First-principles data

According to DFT-r2SCAN, monoclinic MnCrSi2 (No. 4) has an avg. NN distance at the Cr site (13 neighbors) of 2.612 Å.
At the DFT-HSE06 level, triclinic Cs4AuI2Cl (No. 2) (fixed Rb4AuI2Cl cell) shows a computed energy gap of 3.94 eV.
At the DFT-r2SCAN level, orthorhombic SrAuIn (No. 62) shows a cell volume per atom of 26.3 Å³/atom.
At the WC level, tetragonal germanium disulfide (No. 122) (+1.5% strain applied along the [001] axis) shows a computed min. direct gap of 2.696 eV.
According to DFT-HSE06, rhombohedral Zr2Mo2CrC5 (No. 160) (+1% strain applied along the [0001] axis) has a net magnetization of 0.20 Bohr magnetons per atom.
According to MS1, WC-type ZrSe (P-6m2) has an enthalpy of formation of -1.42 eV per atom.
At the SevenNet-0 (machine-learned potential) level, cubic Sr2MgSO6 (No. 225) shows an enthalpy of formation of -2.11 eV per atom.
At the BEEF-vdW level, rhombohedral cobalt metagermanate (No. 155) (spin-polarized, FM) shows a net magnetization of 0.60 Bohr magnetons per atom.
At the vdW-DF-cx level, orthorhombic Y2Fe2In (No. 65) (-1.6% biaxial strain parallel to (010)) shows a density of states N(E) averaged over approximately EF ± 0.2 eV of 0.944 states/eV per atom.
At the DFT-PBEsol level, cubic MnRu (No. 221) shows a net magnetization of 1.52 Bohr magnetons per atom.
According to PBEsol+DMFT, Sc3CoPt2 (P4/mmm) (at 8 GPa) has a largest persistent d-electron local moment in the paramagnet of 0.409 Bohr magnetons, a maximum instantaneous local moment of a d shell of 1.481 Bohr magnetons and a ratio of the quasiparticle effective mass to the band mass of 1.388.
According to AM05, rhombohedral Hf3In2 (No. 166) has a cell volume per atom of 21.1 Å³/atom.
At the MACE-MPA-0 (machine-learned potential) level, tetragonal Ba3Bi2S7 (No. 139) shows a lowest Γ-point phonon frequency excluding acoustic modes (imaginary reported as negative) of -62.85 1/cm.
According to DFT-r2SCAN, orthorhombic Cd5Se2Te3 (No. 71) has a computed energy gap of 0.00 eV. Experiment gives CdSe0.4Te0.6 (alloy) a band gap of 1.32 eV (minimum of gap versus composition).
According to DFT-PBEsol, trigonal CeAg3As2 (No. 164) (fixed CeAg3Sb2 cell) has an average nearest-neighbor distance of 2.854 Å and an avg. NN distance at the As site (10 neighbors) of 3.073 Å.
At the r²SCAN+SOC level, monoclinic cesium uranyl chloride (No. 12) (+3% biaxial strain parallel to (010)) shows a strain energy of 4.185 meV per atom and an average in-plane stress (σxx + σyy)/2 (tensile > 0) of 0.723 GPa.
According to SCAN, hexagonal zirconium monosulfide (No. 189) (remark: doubtful: it includes the strain energy of another functional's geometry) has an enthalpy of formation of -1.59 eV per atom.
According to DSH, trigonal CsLiZrF6 (No. 149) (-3% biaxial strain parallel to (0001)) has a computed min. direct gap of 12.94 eV.
At the MACE-MPA-0 (machine-learned potential) level, rhombohedral Ga4Al2N3AsP2 (No. 146) (+2.4% biaxial strain parallel to (0001)) shows a strain energy of 8.312 meV per atom and an average in-plane stress (σxx + σyy)/2 (tensile > 0) of 3.464 GPa.
At the PBEsol+D3(BJ) level, hexagonal CsZnP (No. 187) (uniaxial strain ∥ [1-100]: -2.4%, transverse dimensions constant) shows a computed min. direct gap of 0.851 eV.
At the DFT-r2SCAN level, tetragonal RuCoSi (No. 129) shows a density of states N(E) averaged over approximately EF ± 0.2 eV of 0.728 states/eV per atom, a degree of spin polarisation around EF of 0.83 % and a maximum local spin moment of 0.973 Bohr magnetons.
At the OFR2 level, hexagonal NiZn2In (No. 194) (fixed NiZn2Al cell) shows a density of states N(E) averaged over approximately EF ± 0.2 eV of 0.236 states/eV per atom.
According to rVV10, fcc Ar (Fm-3m) (at 3 GPa) (remark: doubtful) has an orientationally averaged effective hole mass (harmonic average) of 1.578 m_0.
According to PET-OMat-S (machine-learned potential), orthorhombic BaMgInGa2 (No. 22) has a G_VRH of 28.71 GPa, a Young's modulus (Voigt–Reuss–Hill average) of 69.08 GPa, a Voigt-Reuss-Hill Poisson ratio ν_VRH of 0.203, a longitudinal acoustic velocity (polycrystalline average) of 3.824 km/s, an isotropic aggregate VS of 2.334 km/s and a Debye temperature ΘD from the average sound velocity of 258.3 K.
At the DFT-PBEsol level, V3Co7 (C2/m) shows a cell volume per atom of 10.6 Å³/atom.
According to MACE-MPA-0 (machine-learned potential), tetragonal PbGeSi4N8 (No. 82) (+4.5% [100]/[001] shear strain) has a strain energy of 8.053 meV per atom and a τ_shear of 5.071 GPa.
According to DFT-PBEsol, tetragonal MgPbP2 (No. 122) (+0.8% strain applied along the [001] axis) has a computed energy gap of 0.43 eV.
According to MACE-MPA-0 (machine-learned potential), orthorhombic HfV2C2 (No. 71) (remark: without LO-TO splitting) has a maximum zone-center phonon frequency (no LO-TO splitting) of 639 1/cm.
At the AM05 level, MgY2Ag (P4/mmm) (remark: doubtful: it includes the strain energy of another functional's geometry) shows an enthalpy of formation of -0.19 eV per atom.
According to DFT-PBEsol, cubic Sc3Ga (No. 221) has a length of lattice vector a of 4.321 Å, a ρ of 4.210 g/cm3 and an average nearest-neighbor distance of 3.056 Å.
According to optB88-vdW, hexagonal Y3RuPb3Ge2 (No. 189) (fixed Y3RuGa3Ge2 cell) (remark: doubtful) has a density of states N(E) averaged over approximately EF ± 0.2 eV of 0.454 states/eV per atom.
According to DFT-PBEsol, tetragonal La3Co2N6 (No. 139) has a density of states N(E) averaged over approximately EF ± 0.4 eV of 0.776 states/eV per atom, a degree of spin polarisation around EF of -14.30 % and a maximum local spin moment of 0.474 Bohr magnetons.